With transition-state theory on r²SCAN+rVV10, we obtain for bis(cyclopentadienyl)dimethylhafnium adsorbed on a full inhibitor layer of (dimethylamino)trimethylsilane (bound by SiMe3(NMe2) → SiC5H14N* + ½ H2; 1.9 per nm²), less one molecule per cell, on bare Ru(0001) (1.57 nm² cell, gas at 10 Pa) (remark: not checked against measurements; the inhibitors move aside, over an unknown barrier; with estimated vibrations) a base-10 logarithm of the equilibrium fractional coverage of the intact adsorbate at 250 °C, without reactions of 0.0. With transition-state theory on r²SCAN+rVV10, we obtain for the reaction Ru(dmbd)(CO)3 → Ru(dmbd)(CO)2* + CO (Ru(dmbd)(CO)3 = tricarbonyl(2,3-dimethylbutadiene)ruthenium) on TiN(111), with a full layer of F in the places of the next N (0.93 nm² cell, gas at 10 Pa) (remark: this method missed its lab check on sticking probabilities; a higher saddle may lie on the way; an upper limit; the final products' energy is unknown; the product isn't quite the equation's) a log10(r_net / s⁻¹) per site at 150 °C, competing reactions neglected of -14.8, a log10(r_net / s⁻¹) per site at 250 °C, competing reactions neglected of -12.0, a log10(r_net / s⁻¹) per site at 350 °C, competing reactions neglected of -10.1 and a log10(r_net / s⁻¹) per site at 450 °C, competing reactions neglected of -8.7. With transition-state theory on optB88-vdW//r²SCAN+rVV10, we obtain for tricarbonyl(cycloheptatriene)molybdenum adsorbed on a full inhibitor layer of pyridine (bound by pyridine → C5H4N* + ½ H2; 4.7 per nm²) on clean W(110) (in-plane cell area 1.48 nm²) (remark: not checked against measurements; with estimated vibrations) an Arrhenius E_a for molecular desorption at 250 °C of 0.64 eV, a log10[k_des,mol (s⁻¹)] at 150 °C of 10.3, a log10[k_des,mol (s⁻¹)] at 250 °C of 11.7 and a log10[k_des,mol (s⁻¹)] at 350 °C of 12.7. Calculations on the reaction C6H15OSi* + H2O → C6H16OSi + OH* at a full inhibitor layer of butyl(dimethylamino)dimethylsilane (bound by SiMe2(nBu)(NMe2) + H* → SiC6H15* + C2H7N; 2.5 per nm²) on amorphous HfO2 with 6.7 OH per nm² (1.19 nm² cell) with rev-vdW-DF2//r²SCAN+rVV10 (remark: r2SCAN+rVV10 missed its lab check on layers' densities and losses; crowded by its periodic images; one patch of a glass that a learned potential made) yield an E_a from the adsorbed state of 0.60 eV and a transition-state energy relative to the separated reactants of -0.31 eV. With transition-state theory on rev-vdW-DF2//r²SCAN+rVV10, we obtain for the reaction O-H* + HfCl4 → O-HfCl3* + HCl at a full inhibitor layer of (dimethylamino)dimethyl(3,3,3-trifluoropropyl)silane (bound by SiMe2(C2H4CF3)(NMe2) + H* → SiC5H10F3* + C2H7N; 2.1 per nm²) on a-SiO2 (4.1 OH/nm²) (1.45 nm² supercell, gas pressure 10 Pa) (remark: not checked against measurements; one patch of a glass that a learned potential made; the slab has a lower form; with estimated vibrations) a log10(r_net / s⁻¹) per site at 150 °C, competing reactions neglected of -4.9, a log10(r_net / s⁻¹) per site at 250 °C, competing reactions neglected of -4.1 and a log10(r_net / s⁻¹) per site at 350 °C, competing reactions neglected of -3.4. Calculations on the reaction Ru(PhEt)(Et-chd) → Ru(PhEt)* + Et-chd* (Ru(PhEt)(Et-chd) = (1-ethyl-1,4-cyclohexadiene)(ethylbenzene)ruthenium) at a full inhibitor layer of 3-hexyne (bound by hexyne → C6H9* + ½ H2; 2.7 per nm²) on clean Cu(111) (1.48 nm² supercell, gas pressure 10 Pa) with transition-state theory on r²SCAN+rVV10 (remark: not checked against measurements; a surface atom is drawn up, over an unknown barrier; from a constrained structure, not a true saddle; with estimated vibrations) yield an E_a(from adsorbed state, 250 °C) in the Arrhenius rate law of 3.96 eV, a log₁₀ of the Arrhenius prefactor for the surface reaction starting from the adsorbed state, in s⁻¹, at 250 °C of 15.9, a log10 of the surface reaction rate constant relative to the adsorbed state, k in s⁻¹, T = 250 °C of -22.3 and a log10 γ (γ = reaction probability per collision) at 250 °C of -35.5.